Crystal & Symmetry & Case & Theory & Remark & Surface energy γ [J/m2] & expt. \\
\hline
CuGaSn & R-3m & (10-11)-oriented surface, 11.0-Å-thick slab & HSE06 & doubtful: it includes the strain energy of another functional's geometry & 0.77 & - \\
AgBiSTe & P4/nmm & (100) surface, 7.0 Å film & PET-MAD-S 1.6 (machine-learned potential) & - & 0.34 & - \\
TaNbWMo & P4mm & (110) surface, 9.0 Å film & PBEsol & - & 2.98 & - \\
Fe4Sn2U & P4_2/mnm & (100)-oriented surface, 10.6-Å-thick slab & r2SCAN & doubtful: it includes the strain energy of another functional's geometry & 1.97 & - \\
stishovite (SiO2) & P42/mnm & (101) surface, 9.0 Å film & BKS (force field) & - & 3.67 & SiO2 (phase not stated): mean surface energy = 0.287 J/m² (surface free energy in vacuo) \\
Pb2Pd & I4/mcm & (100)-oriented surface, 17.2-Å-thick slab & LDA & doubtful: it includes the strain energy of another functional's geometry & 0.75 & - \\
C3Hf2Nb & I4/mmm & (001)-oriented surface, 13.6-Å-thick slab & LDA & doubtful: it includes the strain energy of another functional's geometry & 2.06 & - \\
ordered Ta0.5Nb0.5P & Pc & (010)-oriented surface, 4.7-Å-thick slab & r2SCAN & - & 2.12 & - \\
CoCr2Se4 & C2/m & (110)-oriented surface, 3.4-Å-thick slab & r2SCAN+rVV10 & doubtful: it includes the strain energy of another functional's geometry & 0.76 & - \\
Al3Co2 & I4/mmm & (101)-oriented surface, 8.6-Å-thick slab & PET-OMat-S (machine-learned potential) & - & 2.25 & - \\
O8Pb2TeU & P2_1/c & (001)-oriented surface, 11.9-Å-thick slab & HISS & doubtful: it includes the strain energy of another functional's geometry & 0.59 & - \\
AlPtY4Zn2 & R-3m & (11-20)-oriented surface, 7.5-Å-thick slab & r2SCAN & - & 1.14 & - \\
Hf2Ta2C3 & C2/m & (001) surface, 15.9 Å film & PET-OMAD-S (machine-learned potential) & - & 2.37 & - \\
AgMg6Pt2 & P-3m1 & (10-10)-oriented surface, 4.0-Å-thick slab & WC & doubtful: it includes the strain energy of another functional's geometry & 1.14 & - \\
AsSc5Se5 & C2/m & (100)-oriented surface, 11.4-Å-thick slab & PBEsol & - & 1.35 & - \\
CdGeK2Se4 & I-42m & (001)-oriented surface, 10.2-Å-thick slab & HSE06 & - & 0.70 & - \\
Br4Cl2PdRb2 & I4/mmm & (101)-oriented surface, 17.6-Å-thick slab & LDA & doubtful: it includes the strain energy of another functional's geometry & 0.12 & - \\
ordered LaP0.2As0.8 & Immm & (100)-oriented surface, 6.5-Å-thick slab & PBEsol & - & 1.31 & - \\
PtSSn & Pca2_1 & (100)-oriented surface, 6.1-Å-thick slab & HSE12 & doubtful: it includes the strain energy of another functional's geometry & 0.59 & - \\
Ca3Sn & P6_3/mmc & (0001)-oriented surface, 5.6-Å-thick slab & optB88-vdW & doubtful: it includes the strain energy of another functional's geometry & 0.75 & - \\
TiV5W6 & Immm & (001) surface, 6.5 Å film & r2SCAN+SOC & doubtful: it includes the strain energy of another functional's geometry & 3.19 & - \\
MoAlSb & I4mm & (100) surface, 6.9 Å film & r2SCAN & - & 2.06 & - \\
VCo5 & Cmmm & (100) surface, 8.7 Å film & r2SCAN & doubtful: it includes the strain energy of another functional's geometry & 2.54 & - \\
Fe2NiSe4 & C2/m & (001)-oriented surface, 15.6-Å-thick slab & PBEsol & - & 1.31 & - \\